crystal & space group & case & functional & remark & result & experimental value \\
\hline
Mg$_2$Cd$_2$Te$_3$Se & Cm, no. 8 & - & r²SCAN+rVV10 & - & volume 32 Å³/atom & - \\
stannite Cu2ZnSiTe4 & I-42m & temperature: 300, mass of: Zn, mass: 200.0 & Boltzmann equation in r²SCAN, with Zn's mass set to 200 & - & mean lattice thermal conductivity at 300 K by the Boltzmann equation in r2SCAN, with one element's mass changed 5.50 W/(m K); lattice thermal conductivity in its best direction at 300 K by the Boltzmann equation in r2SCAN, with one element's mass changed 5.74 W/(m K); lattice thermal conductivity in its worst direction at 300 K by the Boltzmann equation in r2SCAN, with one element's mass changed 5.02 W/(m K); ratio of the best direction's lattice thermal conductivity to the worst's at 300 K by the Boltzmann equation in r2SCAN, with one element's mass changed 1.14; mean lattice thermal conductivity with one isotope of each element at 300 K by the Boltzmann equation in r2SCAN, with one element's mass changed 5.68 W/(m K); mean width of the phonons, as a share of their frequency, at 300 K by the Boltzmann equation in r2SCAN, with one element's mass changed 1.49 % & - \\
SnSbTe$_3$ & R3m, no. 160 & - & Eliashberg theory (on r²SCAN's linear response, with PBEsol's spin-orbit correction) & - & coherence length without defects in r2SCAN, with any correction for spin-orbit coupling 123 nm; product of λ and the phonons' mean square energy in r2SCAN, with any correction for spin-orbit coupling 54 meV²; logarithmic mean energy of the phonons that couple in r2SCAN, with any correction for spin-orbit coupling 6.4 meV & - \\
Zr$_2$AlSi$_2$ & P4/mbm, no. 127 & - & r2SCAN meta-GGA & - & spin polarisation of the current, negative for the minority spin 0.00 %; lowest plasma frequency of any direction 3.28 eV; highest plasma frequency of any direction 4.00 eV; resistivity times mean free path 14.4 10⁻¹⁶ Ω m²; resistivity times mean free path, along the best axis 12.8 10⁻¹⁶ Ω m²; resistivity times mean free path, along the worst axis 19.4 10⁻¹⁶ Ω m² & - \\
BaMg$_2$V$_2$O$_8$ & I4$_1$/acd, no. 142 & - & r²SCAN+U & - & calculated least direct gap 4.07 eV & - \\
Cd$_2$ZnS$_3$ & Imm2, no. 44 & - & r2SCAN meta-GGA & - & lattice thermal conductivity in its best direction at 300 K by the Boltzmann equation in r2SCAN 11.02 W/(m K) & - \\
CaNdAl$_3$O$_7$ & Cmm2, no. 35 & - & r2SCAN meta-GGA & - & shear modulus 61 GPa; Young's modulus 157 GPa & - \\
2H-AgCoO2 & P63/mmc & - & HSE06 hybrid DFT & - & calculated least direct gap 3.49 eV & - \\
Mn$_7$SnN$_2$ & P4/mmm, no. 123 & - & r2SCAN meta-GGA & - & largest atomic moment 4.06 μB; magnetisation 0.23 T; size of the spin polarisation at Fermi level 20 %; lead of parallel spins over the best other order -128 meV per magnetic atom & - \\
antimony tritelluride (Sb$_2$Te$_3$) & Pnma, no. 62 & temperature: 600, bands: hse06, carriers: electrons, doping: 19 & r²SCAN's bands fitted to HSE06's (with spin-orbit coupling) & - & band gap of the bands used, in HSE06 with spin-orbit coupling 0.66 eV & - \\
Si2ON2 & Cmc21 & - & r²SCAN+rVV10 & - & density 2.83 g/cm³; energy above competing phases -17 meV/atom; cohesive energy 6.27 eV/atom & density = 2.84 g/cm³ (sinoite, calculated from X-ray cell) \\
Pd3Se2 & R32 & - & r²SCAN+rVV10 & - & energy of formation -0.3 eV/atom & - \\
HoMg2Co9 & R-3m & (01-12) surface & r2SCAN meta-GGA & - & surface energy 2.0 J/m2 & - \\
Ti$_3$GaO(130) surface & Cmcm, no. 63 & - & r2SCAN meta-GGA & - & surface energy 1.7 J/m2 & - \\
HfVO$_4$ & P2/c, no. 13 & temperature: 300 & r²SCAN+U & without scattering by spins & lattice thermal conductivity in its best direction at 300 K by the Boltzmann equation in r2SCAN+U 9.98 W/(m K); mean lattice thermal conductivity with one isotope of each element at 300 K by the Boltzmann equation in r2SCAN+U 8.61 W/(m K); lattice thermal conductivity along a at 300 K by the Boltzmann equation in r2SCAN+U 9.56 W/(m K); lattice thermal conductivity along b at 300 K by the Boltzmann equation in r2SCAN+U 6.38 W/(m K); lattice thermal conductivity along c at 300 K by the Boltzmann equation in r2SCAN+U 9.78 W/(m K) & - \\
Ca$_4$SiO$_6$(11-20) surface & R-3c, no. 167 & - & r2SCAN meta-GGA & - & surface energy 1.1 J/m2 & - \\
pyrochlore lanthanum hafnium oxide & Fd-3m, no. 227 & - & DD-r²SCANH with spin-orbit coupling & - & excess of the least direct gap over the band gap by DD-r2SCANH 0.00 eV & - \\
HfMo$_2$B$_2$ & P4/mbm, no. 127 & - & the bands' velocities (r²SCAN, with PBEsol's spin-orbit correction) & - & plasma energy in r2SCAN 2.89 eV & - \\
Nd$_3$Mg$_4$Ge & I4/mcm, no. 140 & - & r2SCAN meta-GGA & 4f moments left out; the magnetic order is undecided & largest atomic moment 0.16 μB; magnetisation 0.07 T; size of the spin polarisation at Fermi level 7 % & - \\
orthorhombic silver aluminum oxide & - & - & HSE06 hybrid DFT & - & calculated least direct gap 2.60 eV; density 5.39 g/cm³; energy above competing phases 43 meV/atom & - \\
NbTe$_3$ & P2$_1$/m, no. 11 & - & r2SCAN meta-GGA & - & spin polarisation of the current, negative for the minority spin 0.00 %; lowest plasma frequency of any direction 1.05 eV; highest plasma frequency of any direction 6.04 eV; resistivity times mean free path 24.6 10⁻¹⁶ Ω m²; resistivity times mean free path, along the best axis 11.9 10⁻¹⁶ Ω m²; resistivity times mean free path, along the worst axis 218.9 10⁻¹⁶ Ω m² & - \\
Np$_2$Ni$_3$Si$_5$ & Ibam, no. 72 & - & r²SCAN, from the optical spectrum & - & plasma energy of the free electrons 1.90 eV & - \\
Hf$_5$C$_4$O & C2/m, no. 12 & - & r2SCAN meta-GGA & - & density 12.83 g/cm³; energy above competing phases 15 meV/atom; cohesive energy 7.98 eV/atom; states at Fermi level 0.22 per eV per atom & - \\
ZrTa$_3$N$_4$(210) surface & Pm-3m, no. 221 & - & DFT (PBEsol) & perhaps lowered by a distortion & surface energy 2.0 J/m2 & - \\